Computed values

Formula	Case	Method	Remark	Result
amorphous 5:1:6 indium-gallium-zinc oxide	random O atom, no defects	r²SCAN with a full core hole	such values missed their lab check; a learned potential made the glass	O K-edge onset (σ = 0.25 Mb, 1 eV broadening, calibrated to expt. ZnO peak, avg. of 56 sites) 531.72 eV; min E_onset of the O K edge (56 sites, σ_abs = 0.25 Mb, broadening 1 eV, aligned to exp. ZnO peak) 530.82 eV; maximum O K-edge absorption onset over 56 sites (cross-section threshold 0.25 Mb, 1 eV broadening, calibrated to the measured ZnO peak) 532.59 eV; 1σ width of the distribution of O K-edge absorption onset energies over 56 sites 0.39 eV; average O K-edge XAS onset for the 3 atoms with 2 In and 1 Zn nearest neighbors (σ_abs = 0.25 Mb, 1 eV broadening, calibrated against the measured peak of ZnO) 531.08 eV; average O K-edge XAS onset for the 11 atoms with 2 In and 2 Zn nearest neighbors (σ_abs = 0.25 Mb, 1 eV broadening, calibrated against the measured peak of ZnO) 531.54 eV
amorphous 2:1:3 indium-gallium-zinc oxide	O atom (neighbours Ga at 1.85 Å (which has 4 O), In at 2.03 Å (4 O), In at 2.18 Å (5 O); 2.21 Å from the defect) at an O vacancy (charge +2; the missing O was bonded to 3 In and 1 Ga; nearest metals In at 2.2 Å, In at 2.3 Å, In at 2.5 Å, Ga at 2.6 Å and Ga at 3.1 Å), convolved with a 1 eV broadening function, energies calibrated on the observed peak of ZnO	r²SCAN with a full core hole	such values missed their lab check; a learned potential made the glass	X-ray absorption onset E_onset at the O K edge (0.25 Mb criterion) 531.32 eV; O K-edge XAS intensity-weighted average energy (IWAE, 528–548 eV) 538.59 eV; 1st peak energy in O K-XANES (of 4 peaks) 533.3 eV; energy position of oxygen K-edge XANES peak 2 of 4 534.8 eV; position of the 3rd of 4 oxygen K-edge X-ray absorption peaks 537.4 eV; E_peak (O K-edge XAS, peak 4 of 4) 543.7 eV
amorphous 4:1:1 indium-gallium-zinc oxide	O atom (neighbours In at 2.23 Å (which has 6 O), In at 2.23 Å (6 O), In at 2.23 Å (6 O)), non-defective cell, melt-quench realization 7, spectrum broadened by 1 eV, photon energies calibrated using the experimental ZnO peak	r²SCAN with a full core hole	such values missed their lab check; a learned potential made the glass	X-ray absorption onset E_onset at the O K edge (0.25 Mb criterion) 530.90 eV; O K-edge XAS intensity-weighted average energy (IWAE, 528–548 eV) 537.66 eV; 1st peak energy in O K-XANES (of 3 peaks) 532.7 eV; energy position of oxygen K-edge XANES peak 2 of 3 535.5 eV; position of the 3rd of 3 oxygen K-edge X-ray absorption peaks 539.4 eV
amorphous In-Zn mixed oxide with a molar In-to-Zn ratio of 1:5	O atom (neighbours Zn at 1.94 Å (which has 4 O), Zn at 2.00 Å (4 O), Zn at 2.09 Å (5 O), In at 2.17 Å (5 O)), non-defective cell, melt-quench realization 2, spectrum broadened by 1 eV, photon energies calibrated using the experimental ZnO peak	LAK with a full core hole on r²SCAN geometries	such values missed their lab check; a learned potential made the glass	X-ray absorption onset E_onset at the O K edge (0.25 Mb criterion) 531.51 eV; O K-edge XAS intensity-weighted average energy (IWAE, 528–548 eV) 538.69 eV; 1st peak energy in O K-XANES (of 4 peaks) 532.9 eV; energy position of oxygen K-edge XANES peak 2 of 4 537.3 eV; position of the 3rd of 4 oxygen K-edge X-ray absorption peaks 541.3 eV; E_peak (O K-edge XAS, peak 4 of 4) 543.2 eV
amorphous Ga-Zn mixed oxide with a molar Ga-to-Zn ratio of 1:2	O atom (neighbours Ga at 1.85 Å (which has 4 O), Zn at 1.93 Å (4 O), Zn at 1.94 Å (4 O)), non-defective cell, melt-quench realization 7, spectrum broadened by 1 eV, photon energies calibrated using the experimental ZnO peak	LAK with a full core hole on r²SCAN geometries	such values missed their lab check; a learned potential made the glass	X-ray absorption onset E_onset at the O K edge (0.25 Mb criterion) 532.02 eV; O K-edge XAS intensity-weighted average energy (IWAE, 528–548 eV) 538.35 eV; 1st peak energy in O K-XANES (of 2 peaks) 535.1 eV; energy position of oxygen K-edge XANES peak 2 of 2 542.3 eV
amorphous 2:3:1 indium-gallium-zinc oxide	O atom (of a hydroxyl; neighbours Ga at 1.88 Å (which has 4 O), In at 2.22 Å (5 O); H at 0.978 Å; 0.98 Å from the defect) at interstitial H (charge +1; as a hydroxyl; nearest metals Ga at 2.3 Å, Zn at 2.5 Å, In at 2.6 Å, Ga at 3.0 Å and In at 3.2 Å), convolved with a 1 eV broadening function, energies calibrated on the observed peak of ZnO	r²SCAN with half a core hole	such values missed their lab check; a learned potential made the glass	X-ray absorption onset E_onset at the O K edge (0.25 Mb criterion) 533.84 eV; O K-edge XAS intensity-weighted average energy (IWAE, 528–548 eV) 539.93 eV; 1st peak energy in O K-XANES (of 2 peaks) 538.3 eV; energy position of oxygen K-edge XANES peak 2 of 2 545.5 eV
amorphous In-Zn mixed oxide with a molar In-to-Zn ratio of 2:1	O atom (neighbours In at 2.14 Å (which has 5 O), In at 2.19 Å (5 O), In at 2.24 Å (6 O), In at 2.28 Å (6 O)), non-defective cell, melt-quench realization 1, spectrum broadened by 1 eV, photon energies calibrated using the experimental ZnO peak	LAK with a full core hole on r²SCAN geometries	such values missed their lab check; a learned potential made the glass	X-ray absorption onset E_onset at the O K edge (0.25 Mb criterion) 531.65 eV; O K-edge XAS intensity-weighted average energy (IWAE, 528–548 eV) 538.06 eV; 1st peak energy in O K-XANES (of 4 peaks) 534.1 eV; energy position of oxygen K-edge XANES peak 2 of 4 536.9 eV; position of the 3rd of 4 oxygen K-edge X-ray absorption peaks 540.8 eV; E_peak (O K-edge XAS, peak 4 of 4) 542.6 eV
amorphous In-Zn oxide (In:Zn = 5:1)	O atom (neighbours Zn at 2.07 Å (which has 4 O), In at 2.16 Å (5 O), In at 2.19 Å (6 O), In at 2.33 Å (6 O)), defect-free, quenched sample 3, 1 eV broadening, energy scale calibrated to ZnO's measured peak	r²SCAN with a full core hole	such values missed their lab check; a learned potential made the glass	X-ray absorption onset E_onset at the O K edge (0.25 Mb criterion) 531.71 eV; O K-edge XAS intensity-weighted average energy (IWAE, 528–548 eV) 537.99 eV; 1st peak energy in O K-XANES (of 3 peaks) 533.2 eV; energy position of oxygen K-edge XANES peak 2 of 3 534.5 eV; position of the 3rd of 3 oxygen K-edge X-ray absorption peaks 538.9 eV
amorphous Ga-Zn mixed oxide with a molar Ga-to-Zn ratio of 1:1	O atom (neighbours Ga at 1.91 Å (which has 5 O), Zn at 1.98 Å (4 O), Zn at 2.00 Å (5 O), Zn at 2.02 Å (4 O)), non-defective cell, melt-quench realization 8, spectrum broadened by 1 eV, photon energies calibrated using the experimental ZnO peak	LAK with a full core hole on r²SCAN geometries	such values missed their lab check; a learned potential made the glass	X-ray absorption onset E_onset at the O K edge (0.25 Mb criterion) 532.21 eV; O K-edge XAS intensity-weighted average energy (IWAE, 528–548 eV) 538.83 eV; 1st peak energy in O K-XANES (of 4 peaks) 535.7 eV; energy position of oxygen K-edge XANES peak 2 of 4 537.4 eV; position of the 3rd of 4 oxygen K-edge X-ray absorption peaks 541.5 eV; E_peak (O K-edge XAS, peak 4 of 4) 544.7 eV
amorphous 1:3:6 indium-gallium-zinc oxide	O atom (neighbours Ga at 1.92 Å (which has 4 O), Ga at 2.00 Å (4 O), Zn at 2.06 Å (4 O), Zn at 2.26 Å (4 O); 2.39 Å from the defect) at an O vacancy (charge +2; the missing O was bonded to 1 Ga and 3 Zn; nearest metals Ga at 2.0 Å, Zn at 2.1 Å, Zn at 2.7 Å, Zn at 2.8 Å and Ga at 3.4 Å), convolved with a 1 eV broadening function, energies calibrated on the observed peak of ZnO	r²SCAN with half a core hole	such values missed their lab check; a learned potential made the glass	X-ray absorption onset E_onset at the O K edge (0.25 Mb criterion) 532.44 eV; O K-edge XAS intensity-weighted average energy (IWAE, 528–548 eV) 538.56 eV; 1st peak energy in O K-XANES (of 3 peaks) 535.3 eV; energy position of oxygen K-edge XANES peak 2 of 3 545.1 eV; position of the 3rd of 3 oxygen K-edge X-ray absorption peaks 547.0 eV
amorphous In-Zn mixed oxide with a molar In-to-Zn ratio of 1:1	O atom (neighbours Zn at 1.85 Å (which has 3 O), Zn at 2.01 Å (4 O), Zn at 2.07 Å (4 O), In at 2.09 Å (5 O); 3.67 Å from the defect) at an O vacancy (charge +2; the missing O was bonded to 1 In and 2 Zn; nearest metals Zn at 2.0 Å, In at 2.1 Å, Zn at 2.4 Å, Zn at 3.4 Å and Zn at 3.4 Å), convolved with a 1 eV broadening function, energies calibrated on the observed peak of ZnO	r²SCAN with a full core hole	such values missed their lab check; a learned potential made the glass; includes a lasting rearrangement of the glass	X-ray absorption onset E_onset at the O K edge (0.25 Mb criterion) 531.72 eV; O K-edge XAS intensity-weighted average energy (IWAE, 528–548 eV) 538.74 eV; 1st peak energy in O K-XANES (of 4 peaks) 533.0 eV; energy position of oxygen K-edge XANES peak 2 of 4 536.5 eV; position of the 3rd of 4 oxygen K-edge X-ray absorption peaks 543.6 eV; E_peak (O K-edge XAS, peak 4 of 4) 545.7 eV
amorphous InGaZnO4 of low density (5.24 g/cm³)	O atom (neighbours Zn at 1.84 Å (which has 3 O), Ga at 1.85 Å (4 O), Zn at 1.89 Å (3 O); 2.8 Å from the defect) at an O vacancy (charge +2; the missing O was bonded to 1 In and 3 Zn; nearest metals In at 2.2 Å, Zn at 2.3 Å, Zn at 2.4 Å, Zn at 2.5 Å and Ga at 3.6 Å), 1 eV broadening, energy scale calibrated to ZnO's measured peak	r²SCAN with half a core hole	such values missed their lab check; a learned potential made the glass; includes a lasting rearrangement of the glass	X-ray absorption onset E_onset at the O K edge (0.25 Mb criterion) 532.25 eV; O K-edge XAS intensity-weighted average energy (IWAE, 528–548 eV) 539.23 eV; 1st peak energy in O K-XANES (of 3 peaks) 535.4 eV; energy position of oxygen K-edge XANES peak 2 of 3 540.7 eV; position of the 3rd of 3 oxygen K-edge X-ray absorption peaks 543.2 eV